First-principles data

r2SCAN run on FeCoAl2 [I4/mmm] finished: largest atomic moment = 1.96 μB, magnetisation = 0.00 T, size of the spin polarisation at Fermi level = 0.00 %
r2SCAN run on Zr₂CrAg [I4/mmm] finished: largest atomic moment = 2.70 μB, magnetisation = 0.00 T, size of the spin polarisation at Fermi level = 0.00 %, lead of parallel spins over the best other order = -350 meV per magnetic atom
r2SCAN run on Au₃IrOF₄ [P3̄] (remark: the magnetic order is undecided) finished: largest atomic moment = 0.91 μB, magnetisation = 0.06 T, size of the spin polarisation at Fermi level = 35 %
r2SCAN run on V₂AgAl [P4/mmm] finished: largest atomic moment = 1.47 μB, magnetisation = 0.00 T, size of the spin polarisation at Fermi level = 0.00 %